Calculated properties

Crystal & Case & Functional & Remark & Result \\
\hline
clean Ru(0001) & ordered monolayer of the alcohol C12H26O (R-OH → RO* + ½ H2, R = dodecyl) & optB88-vdW on rev-vdW-DF2 geometries & not checked against measurements; a small difference, which magnifies errors & reaction energy ΔEr per molecule inserted into the monolayer (from 3.97 to 4.54 molecules/nm², negative if downhill) -2.1 eV; reaction energy ΔEr per molecule inserted into the monolayer (from 4.54 to 5.29 molecules/nm², negative if downhill) -1.6 eV \\
amorphous MoO3 surface bearing 4.1 OH groups per square nanometer, a model of the native oxide on Mo metal & inhibitor layer of pyridine (bound by pyridine → C5H4N* + H*), 1.46 nm² of surface per supercell & rev-vdW-DF2//r2SCAN+rVV10 & r2SCAN+rVV10 missed its lab check on layers' densities and losses; its electronic state is in doubt; not fully relaxed; one more molecule would fit; one patch of a glass that a learned potential made; sensitive to the site; some protons have moved; this layer may not form & ΔE per molecule added, θ = 1.4 → 2 nm⁻² -0.40 eV; ΔE per molecule added, θ = 2 → 2.7 nm⁻² -0.22 eV \\
clean Pt(111) & ordered monolayer of the thiol C4H10S (R-SH → RS* + ½ H2, R = butyl) & rev-vdW-DF2 & not checked against measurements; a small difference, which magnifies errors & reaction energy ΔEr per molecule inserted into the monolayer (from 3.75 to 4.28 molecules/nm², negative if downhill) -1.3 eV; reaction energy ΔEr per molecule inserted into the monolayer (from 4.28 to 5.00 molecules/nm², negative if downhill) -1.4 eV \\
bare Cu(111) & ordered monolayer of the thiol C7H8S (R-SH → RS* + ½ H2, R = benzyl) & rev-vdW-DF2 & not checked against measurements; without the metal adatoms that real thiolates bind; a small difference, which magnifies errors & reaction energy ΔEr per molecule inserted into the monolayer (from 3.64 to 4.55 molecules/nm², negative if downhill) -1.6 eV; reaction energy ΔEr per molecule inserted into the monolayer (from 4.55 to 5.21 molecules/nm², negative if downhill) 0.8 eV \\
clean Ag(111) & ordered monolayer of the thiol C4H10S (R-SH → RS* + ½ H2, R = butyl) & BEEF-vdW on rev-vdW-DF2 geometries & not checked against measurements; without the metal adatoms that real thiolates bind; a small difference, which magnifies errors & reaction energy ΔEr per molecule inserted into the monolayer (from 3.97 to 4.63 molecules/nm², negative if downhill) 0.0 eV; reaction energy ΔEr per molecule inserted into the monolayer (from 4.63 to 5.56 molecules/nm², negative if downhill) -0.5 eV \\
clean Rh(111) & ordered monolayer of the thiol C8H18S (R-SH → RS* + ½ H2, R = octyl) & optB88-vdW on rev-vdW-DF2 geometries & not checked against measurements; a small difference, which magnifies errors & reaction energy ΔEr per molecule inserted into the monolayer (from 4.02 to 4.60 molecules/nm², negative if downhill) -2.3 eV; reaction energy ΔEr per molecule inserted into the monolayer (from 4.60 to 5.36 molecules/nm², negative if downhill) -1.8 eV \\
clean W(110) & ordered monolayer of the phosphonic acid C4H11O3P (R-PO(OH)2 → RPO3H* + ½ H2, R = butyl) & optB88-vdW on rev-vdW-DF2 geometries & not checked against measurements; a small difference, which magnifies errors & reaction energy ΔEr per molecule inserted into the monolayer (from 3.54 to 4.04 molecules/nm², negative if downhill) -3.3 eV; reaction energy ΔEr per molecule inserted into the monolayer (from 4.04 to 4.72 molecules/nm², negative if downhill) -4.1 eV \\
bare anatase TiO2(101) & ordered monolayer of the phosphonic acid C11H25O3P (R-PO(OH)2 → RPO3H* + H*, R = undecyl, H* on a surface anion) & rev-vdW-DF2 & not checked against measurements; a small difference, which magnifies errors & reaction energy ΔEr per molecule inserted into the monolayer (from 2.58 to 3.45 molecules/nm², negative if downhill) -2.8 eV \\
clean monoclinic HfO2(-111) & ordered monolayer of the thiol C6HF5S (R-SH → RS* + H*, R = pentafluorophenyl, H* on a surface anion) & r2SCAN+rVV10 on rev-vdW-DF2 geometries & not checked against measurements; a small difference, which magnifies errors & reaction energy ΔEr per molecule inserted into the monolayer (from 2.29 to 3.44 molecules/nm², negative if downhill) -0.9 eV \\
α-quartz SiO2(0001) with 9.7 geminal silanols per nm² & ordered monolayer of the aminosilane C22H49NSi (O-H* + R-SiMe2(NMe2) → O-SiMe2R* + HNMe2, R = octadecyl) & rev-vdW-DF2 & not checked against measurements; a small difference, which magnifies errors & reaction energy ΔEr per molecule inserted into the monolayer (from 1.95 to 2.44 molecules/nm², negative if downhill) -1.3 eV; reaction energy ΔEr per molecule inserted into the monolayer (from 2.44 to 3.25 molecules/nm², negative if downhill) -0.2 eV \\
amorphous Si3N4 with 4.3×10¹⁴ cm⁻² NH2 and 4.3×10¹⁴ cm⁻² NH & inhibitor layer of pinacolborane (bound by HBpin + H* → BC6H12O2* + H2), 1.16 nm² of surface per supercell & ωB97M-V//r2SCAN+rVV10 & r2SCAN+rVV10 missed its lab check on layers' densities and losses; one patch of a glass that a learned potential made; the slab has a lower form & ΔE per molecule added, θ = 0 → 0.9 nm⁻² -1.27 eV; ΔE per molecule added, θ = 0.9 → 1.7 nm⁻² -1.29 eV; ΔE per molecule added, θ = 1.7 → 2.6 nm⁻² -0.95 eV \\
unfunctionalized TiN(100) & ordered monolayer of the carboxylic acid C13H10O2 (R-COOH → RCOO* + ½ H2, R = biphenyl-4-yl) & BEEF-vdW on rev-vdW-DF2 geometries & not checked against measurements; a small difference, which magnifies errors & reaction energy ΔEr per molecule inserted into the monolayer (from 3.20 to 3.74 molecules/nm², negative if downhill) -3.3 eV; reaction energy ΔEr per molecule inserted into the monolayer (from 3.74 to 4.48 molecules/nm², negative if downhill) -2.4 eV \\
unfunctionalized Cu2O(111) & ordered monolayer of the carboxylic acid C13H10O2 (R-COOH → RCOO* + H*, R = biphenyl-4-yl, H* on a surface anion) & optB88-vdW on rev-vdW-DF2 geometries & not checked against measurements; a non-stoichiometric surface may be more stable; a small difference, which magnifies errors; at one density or more, not every molecule is bonded to the surface; at one density or more, protons moved, so the layer isn't quite the equation's product; at one density or more, includes a rearrangement of the surface & reaction energy ΔEr per molecule inserted into the monolayer (from 3.23 to 4.84 molecules/nm², negative if downhill) -1.9 eV \\
bare monoclinic WO3(001) & ordered monolayer of the thiol C12H26S (R-SH → RS* + H*, R = dodecyl, H* on a surface anion) & r2SCAN+rVV10 on rev-vdW-DF2 geometries & not checked against measurements; a small difference, which magnifies errors; at one density or more, protons moved, so the layer isn't quite the equation's product & reaction energy ΔEr per molecule inserted into the monolayer (from 1.84 to 3.69 molecules/nm², negative if downhill) -2.0 eV \\
4H-SiC(0001), with one OH on each top Si atom & ordered monolayer of the silanetriol C18H40O3Si (O-H* + R-Si(OH)3 → O-Si(OH)2R* + H2O, R = octadecyl) & rev-vdW-DF2 & not checked against measurements; on the hexagonally stacked one of this polytype's two terraces; the silanes aren't cross-linked; a small difference, which magnifies errors; at one density or more, a proton has passed between the heads, so the equation gives their average form & reaction energy ΔEr per molecule inserted into the monolayer (from 3.49 to 4.07 molecules/nm², negative if downhill) -2.0 eV \\
bare α-Al2O3(0001) & ordered monolayer of the thiol C2H6S (R-SH → RS* + H*, R = ethyl, H* on a surface anion) & rev-vdW-DF2 & not checked against measurements; a small difference, which magnifies errors & reaction energy ΔEr per molecule inserted into the monolayer (from 2.56 to 3.41 molecules/nm², negative if downhill) -1.5 eV; reaction energy ΔEr per molecule inserted into the monolayer (from 3.41 to 5.11 molecules/nm², negative if downhill) -1.5 eV \\